{"compound": "surface-bound Ni(CO) on aluminum-terminated NiAl(100)", "method": "rev-vdW-DF2", "q_Bader(ads) [e]": -1.92, "work function change upon adsorption at one adsorbate per 1.0 nm² [eV]": 0.61, "maximum harmonic vibrational wavenumber of the adsorbate [cm-1]": 1990}